Calculated properties

## ordered InBr0.25Cl0.25I0.5 in Cm, no. 8, external pressure of 1.5 GPa
PBEsol results
remark: without LO-TO splitting
highest zone-center phonon frequency: 122 cm⁻¹

## I2MoP2V in P-6m2, no. 187
r2SCAN+rVV10 results
density: 5.205 g/cm³
mean distance to the nearest neighbour: 2.541 Å
lattice constant a: 3.699 Å
lattice constant c: 12.45 Å
mean distance from the I site to its 3 nearest neighbours: 2.811 Å